Calculated properties

r²SCAN gives AgBSe2 [C2/c] an effective mass of electrons of 0.47 m_e.